formula; symmetry; theory; ΔEf [eV/atom]
Hf3Zr3CuSb2; P-62m; r2SCAN; -0.57
AuGa4Ni3Y2; P-4m2, no. 115; r2SCAN; -0.61
MgHPO3·6H2O; R3; r2SCAN+rVV10; -1.38
CaCu3Mn3O12Ru; R-3, no. 148; r2SCAN+U; -1.63
Rh3Sb; Pm-3m, no. 221; r2SCAN; -0.27
SrSi23; Pm-3n; r2SCAN; 0.06
AlGe4Ni2Sc4; C2/m, no. 12; r2SCAN; -0.82
MnRu5Al6; Cmmm; r2SCAN; -0.72